Simulation summary

compound	case	functional	remark	result
Ga-Zn-O in the amorphous phase (Ga:Zn at. ratio 2:1)	Zn atom (bonded to 4 O; 3.64 Å from the defect) at an O vacancy holding one H (charge -1; as H on metal; the missing O was bonded to 3 Ga; nearest metals Ga at 1.6 Å, Ga at 1.7 Å, Ga at 2.2 Å, Zn at 3.3 Å and Ga at 3.5 Å)	DFT (r2SCAN)	such values missed their lab check; a learned potential made the glass; metals trap two of the electrons	⁶⁷Zn quadrupole coupling constant (C_Q) -15.6 MHz; quadrupole asymmetry parameter η 0.36
In-Zn-O in the amorphous phase (In:Zn at. ratio 1:2)	Zn atom (bonded to 4 O; 3.94 Å from the defect) at an O vacancy holding two H (charge 0; as two H on metals; the missing O was bonded to 2 In and 1 Zn; nearest metals Zn at 1.8 Å, In at 1.9 Å, In at 2.4 Å, In at 3.1 Å and Zn at 3.6 Å)	HSE06 on r2SCAN geometries	such values missed their lab check; a learned potential made the glass; the sign means little, as η is near 1	⁶⁷Zn quadrupole coupling constant (C_Q) -26.2 MHz
In-Zn-O in the amorphous phase (In:Zn at. ratio 1:5)	Zn atom (bonded to 4 O; 3.85 Å from the defect) (the higher in coupling of 2 such) at two interstitial H from a split H2 (charge 0; as one H on metal and a hydroxyl; the metals nearest to either H are Zn at 1.6 Å, Zn at 2.4 Å, Zn at 2.5 Å, In at 2.6 Å and In at 2.7 Å)	LAK on r2SCAN geometries	such values missed their lab check; a learned potential made the glass; includes a lasting rearrangement of the glass	⁶⁷Zn quadrupole coupling constant (C_Q) 41.7 MHz
a-InGaZnO (In:Ga:Zn = 1:4:1)	Zn atom (bonded to 4 O; 3.23 Å from the defect) at an O vacancy holding one H (charge -1; as H on metal; the missing O was bonded to 2 Ga and 1 Zn; nearest metals Ga at 1.5 Å, Ga at 1.5 Å, Zn at 2.1 Å, Zn at 3.5 Å and Zn at 3.6 Å)	DFT (r2SCAN)	such values missed their lab check; a learned potential made the glass; metals trap two of the electrons, and in HSE06 such forms are almost never as stable as charge +1	⁶⁷Zn quadrupole coupling constant (C_Q) 15.8 MHz; quadrupole asymmetry parameter η 0.54
Ga-Zn-O in the amorphous phase (Ga:Zn at. ratio 1:5)	Zn atom (bonded to 4 O; 3.92 Å from the defect) at interstitial H (charge -1; as a hydroxyl; nearest metals Ga at 2.2 Å, Ga at 2.5 Å, Zn at 2.6 Å, Zn at 2.6 Å and Zn at 2.9 Å)	HSE06 on r2SCAN geometries	such values missed their lab check; a learned potential made the glass; it may ionize in a larger cell; metals trap two of the electrons, and in HSE06 such forms are almost never as stable as charge +1	⁶⁷Zn quadrupole coupling constant (C_Q) 23.1 MHz
a-InGaZnO (In:Ga:Zn = 1:3:6)	Zn atom (bonded to 4 O and 1 H; to 4 O without the defect; 1.80 Å from the defect) at an O vacancy with one H 2.5 Å away (charge -1; as H on metal; the missing O was bonded to 1 Ga and 2 Zn; the metals nearest to the vacant site are Zn at 1.3 Å, Ga at 1.7 Å, Ga at 2.8 Å, Zn at 2.9 Å and Zn at 3.4 Å)	HSE06 on r2SCAN geometries	such values missed their lab check; a learned potential made the glass; metals trap two of the electrons, and in HSE06 such forms are almost never as stable as charge +1	⁶⁷Zn quadrupole coupling constant (C_Q) -8.7 MHz
amorphous Ga-Zn oxide (Ga:Zn = 1:1)	Zn atom (bonded to 4 O; 3.23 Å from the defect) at an O vacancy (charge 0; the missing O was bonded to 2 Ga and 1 Zn; nearest metals Ga at 1.4 Å, Zn at 1.8 Å, Ga at 2.0 Å, Zn at 3.1 Å and Zn at 3.2 Å)	DFT (r2SCAN)	such values missed their lab check; a learned potential made the glass	⁶⁷Zn quadrupole coupling constant (C_Q) -20.0 MHz; quadrupole asymmetry parameter η 0.60
amorphous Ga-Zn oxide (Ga:Zn = 1:2)	Zn atom (bonded to 4 O; 3.33 Å from the defect) at an O vacancy (charge +2; the missing O was bonded to 3 Zn; nearest metals Zn at 2.1 Å, Zn at 2.7 Å, Zn at 2.7 Å, Ga at 3.2 Å and Zn at 3.3 Å)	DFT (r2SCAN)	such values missed their lab check; a learned potential made the glass; includes a lasting rearrangement of the glass	⁶⁷Zn quadrupole coupling constant (C_Q) 21.0 MHz; quadrupole asymmetry parameter η 0.73
a-InGaZnO (In:Ga:Zn = 5:1:3)	Zn atom (bonded to 5 O at 1.97 to 2.27 Å), non-defective cell, melt-quench realization 6	HSE06 on r2SCAN geometries	such values missed their lab check; a learned potential made the glass; the sign means little, as η is near 1	⁶⁷Zn quadrupole coupling constant (C_Q) 18.5 MHz
amorphous In-Ga-Zn oxide (In:Ga:Zn = 1:3:2)	Zn atom (bonded to 4 O; 3.73 Å from the defect) at an O vacancy with one H 2.2 Å away (charge -1; as H on metal; the missing O was bonded to 3 Ga; the metals nearest to the vacant site are Ga at 1.6 Å, Ga at 1.6 Å, Ga at 2.5 Å, Ga at 3.2 Å and Ga at 3.3 Å)	HSE06 on r2SCAN geometries	such values missed their lab check; a learned potential made the glass; metals trap two of the electrons, and in HSE06 such forms are almost never as stable as charge +1	⁶⁷Zn quadrupole coupling constant (C_Q) -8.2 MHz
a-InGaZnO (In:Ga:Zn = 1:1:4)	Zn atom (bonded to 4 O at 1.93 to 2.08 Å), non-defective cell, melt-quench realization 5	DFT (r2SCAN)	such values missed their lab check; a learned potential made the glass	⁶⁷Zn quadrupole coupling constant (C_Q) -17.0 MHz; quadrupole asymmetry parameter η 0.59
a-InGaZnO (In:Ga:Zn = 2:1:3)	Zn atom (bonded to 4 O; to 5 O without the defect; 2.47 Å from the defect) at an O vacancy holding two H (charge 0; as two H on metals; the missing O was bonded to 3 In and 1 Zn; nearest metals In at 2.0 Å, In at 2.1 Å, Zn at 2.5 Å, In at 2.6 Å and Zn at 3.2 Å)	DFT (r2SCAN)	such values missed their lab check; a learned potential made the glass	⁶⁷Zn quadrupole coupling constant (C_Q) 21.2 MHz; quadrupole asymmetry parameter η 0.55
a-InGaZnO (In:Ga:Zn = 2:3:1)	Zn atom (bonded to 4 O at 1.94 to 2.12 Å), non-defective cell, melt-quench realization 6	HSE06 on r2SCAN geometries	such values missed their lab check; a learned potential made the glass	⁶⁷Zn quadrupole coupling constant (C_Q) 24.1 MHz
a-InGaZnO (In:Ga:Zn = 5:1:6)	Zn atom (with a share of the trapped electrons; neighbours O at 1.97, 1.98 and 2.06 Å; nearest metal In at 2.60 Å; 1.74 Å from the defect) at an O vacancy (charge 0; the missing O was bonded to 1 In and 2 Zn; nearest metals In at 1.3 Å, Zn at 1.7 Å, Zn at 2.7 Å, Zn at 2.8 Å and Zn at 3.2 Å)	DFT (r2SCAN)	such values missed their lab check; a learned potential made the glass; includes a lasting rearrangement of the glass	⁶⁷Zn quadrupole coupling constant (C_Q) 6.2 MHz; quadrupole asymmetry parameter η 0.44
amorphous In-Ga-Zn oxide (In:Ga:Zn = 1:1:2)	Zn atom (bonded to 4 O; 3.38 Å from the defect) at interstitial H (charge +1; as a hydroxyl; nearest metals Zn at 2.4 Å, Zn at 2.6 Å, Ga at 2.6 Å, In at 2.8 Å and Ga at 2.8 Å)	DFT (r2SCAN)	such values missed their lab check; a learned potential made the glass	⁶⁷Zn quadrupole coupling constant (C_Q) -7.1 MHz; quadrupole asymmetry parameter η 0.68
amorphous In-Zn oxide (In:Zn = 1:1)	Zn atom (bonded to 4 O; 3.49 Å from the defect) at interstitial H (charge -1; as H on metal; nearest metals In at 1.8 Å, In at 2.7 Å, Zn at 2.9 Å, In at 2.9 Å and Zn at 3.5 Å)	HSE06 on r2SCAN geometries	such values missed their lab check; a learned potential made the glass; the structure isn't a minimum in HSE06; usually not the lowest form at this charge	⁶⁷Zn quadrupole coupling constant (C_Q) 25.6 MHz